DFT results

Zr2Sn3S5Se5 [P3m1], Cl_S center (site 3 of 5), site fraction 1/15 by rVV10 -> substitution energy -0.35 eV
NiAuAgIn2(11-20) [P3m1], d_slab = 4.4 Å by HISS (remark: doubtful: it includes the strain energy of another functional's geometry) -> specific surface energy 0.85 J/m²
BaMg [P4/mmm] by HSE06 -> calculated band-gap energy 0.00 eV
LaScGa6 [P4/mmm], Hg_Ga center (next to 8 Ga and 4 La), site fraction 1/24 by r2SCAN -> cell length a 4.315 Å, unit-cell edge length c 8.484 Å, average distance from the dopant site to its 12 nearest neighbors 3.188 Å, relative variation of the volume per atom 1.210 %
EuPt4In [F-43m], Sr_Eu center, site fraction 1/4 by r²SCAN-L (remark: doubtful: it includes the strain energy of another functional's geometry) -> substitution energy 0.51 eV
Cd2GeSe4 [I-42m] by HSE06 -> cell length a 6.185 Å, unit-cell edge length c 10.63 Å
NaCdVO4 [Cmcm], Cl_O center (2-fold site), site fraction 1/16 by HSE06 -> cell length a 6.051 Å, unit cell dimension b 9.244 Å, unit-cell edge length c 7.044 Å, mean dopant–nearest-neighbour distance 2.292 Å, relative variation of the volume per atom 4.515 %
BaCa2Mg, (110)-oriented slab, roughly 12 angstroms thick, using the ordered phase's crystallographic axes, outermost calcium atoms replaced by lithium by HSEsol (remark: doubtful) -> density of states within about 0.2 eV of the Fermi energy 0.685 states/eV per atom
ZrF4 [Ccce] by r²SCAN+D3(BJ)-ATM (remark: doubtful) -> electron band mass 3.49 m₀
Ta4Pt5Ge5 [P1], Sn substituting for Ge (9-fold site), 1 in 10 by optB86b-vdW (remark: doubtful: it includes the strain energy of another functional's geometry) -> substitution energy 0.02 eV
Pb3Sn2S3Se2(100) [I4mm], d_slab = 8.4 Å by r2SCAN -> specific surface energy 0.18 J/m²
Nb2VMo [Fm-3m], Nb_Mo^× center, 32-atom supercell, elemental reference states by HSE06 (remark: doubtful: it includes the strain energy of another functional's geometry) -> ΔE_f 0.35 eV
Sr2Zn3O5(010) [Immm], d_slab = 6.3 Å by vdW-DF3-opt1 -> electron affinity 3.47 eV
Y2FeNiGe4(010) [Amm2], d_slab = 10.2 Å by HSE06 -> calculated band-gap energy 0.00 eV
ZrRhAs [F-43m], (110) surface, 6.4 Å film by LDA -> workfunction 4.23 eV
Mg2ZnNiF8 [P-1] by r2SCAN -> cell length a 4.647 Å, unit cell dimension b 5.561 Å, unit-cell edge length c 5.563 Å, density 4.076 g/cm³, nearest-neighbor distance averaged over all atoms 1.983 Å, average bond length from Ni to its 6 closest atoms 2.007 Å